CrVMoTaC2 (P4mm, tetragonal) by hybrid DFT (HSE06) -> average DOS within approximately ±0.2 eV of the Fermi level 0.416 states/eV per atom